When a C atom (in a molecule with no bond to the surface; bonded to 3 H and C; one of 6 alike) of intact adsorbed W(NtBu)2(NMe2)2 on trimethylsilylated α-cristobalite SiO₂(101) (2.4 OSiMe3/nm², 2.4 OH/nm²) (adsorbate coverage of 0.61 per nm²) is calculated with r2SCAN ΔSCF on r2SCAN+rVV10 geometries (remark: not checked against measurements; one of several forms of this termination), the core-level C 1s binding-energy shift (relative to C bonded to 3 H and C in gaseous W(NtBu)2(NMe2)2) is -0.63 eV, the initial-state part of the C 1s shift (relative to C bonded to 3 H and C in gaseous W(NtBu)2(NMe2)2) is -0.11 eV and the final-state (screening) part of the C 1s shift (relative to C bonded to 3 H and C in gaseous W(NtBu)2(NMe2)2) is -0.52 eV. When a C atom (bonded to 3 H and Al; C-Al 1.96 Å) of intact adsorbed AlMe3 on bare monoclinic HfO2(-111) (coverage 0.76 per nm²) is calculated with PBEsol ΔSCF on r2SCAN+rVV10 geometries (remark: not checked against measurements), the core-level C 1s binding-energy shift (relative to C bonded to 3 H and Al in gaseous AlMe3) is -1.44 eV.